According to rev-vdW-DF2//r2SCAN+rVV10, the reaction O-Sb(OEt)2* + H2S → O-Sb(OEt)(SH)* + EtOH (co-reactant's ligand exchange; following O-H* + Sb(OEt)3 → O-Sb(OEt)2* + EtOH; the grafted Sb is bonded to one O of the surface) on alpha-cristobalite SiO₂ (101) surface, single silanol coverage 4.9 /nm² (1.63 nm² cell) (remark: not checked against measurements) has an E_ads before reaction (negative = bound) of -0.38 eV, a reaction energy from separated reactants to separated products of 0.01 eV, a reaction energy from separated reactants to adsorbed products, before desorption of -0.06 eV and a product desorption energy of 0.07 eV.
At the ωB97M-V//r2SCAN+rVV10 level, the etch step (*Si)2(*SiH)Si(OH) + HBr(g) → (*Si)2SiBr(OH) + *SiH2 (HBr breaking the Si-Si dimer bond) on half-OH, half-H terminated Si(100)-(2×1) surface (one of each per dimer, every OH on the same side of the row) (1.18 nm² cell) (remark: not checked against measurements; a proton is already shared or passed in the adsorbed state; the surface is metastable, as it has a lower form) shows an E_ads before reaction (negative = bound) of -0.39 eV.